Formula; Case; Functional; Remark; off-normal tilt of the molecular chains [°]
adsorbate-free monoclinic HfO2(-111) surface; ordered monolayer of the carboxylic acid C5H10O2 (R-COOH → RCOO* + H*, R = butyl, H* on a surface anion), 2.29 molecules per nm², 1 per cell; rev-vdW-DF2; "this kind of calculation missed its lab check; such tilts were far too large"; 96
bare Co(0001) surface; ordered monolayer of the sulfonic acid C18H38O3S (R-SO3H → RSO3* + ½ H2, R = octadecyl), 3.81 molecules per nm², 1 per cell; rev-vdW-DF2; "this kind of calculation missed its lab check; such tilts were far too large"; 52
bare Cu(100) surface; ordered monolayer of the phosphonic acid C8H19O3P (R-PO(OH)2 → RPO3H* + ½ H2, R = octyl), 3.94 molecules per nm², 1 per cell; rev-vdW-DF2; "this kind of calculation missed its lab check; such tilts were far too large"; 49
bare W(110); ordered monolayer of the carboxylic acid C12H24O3 (R-COOH → RCOO* + ½ H2, R = 11-hydroxyundecyl), 4.72 molecules per nm², 1 per cell; rev-vdW-DF2; "this kind of calculation missed its lab check; such tilts were far too large"; 34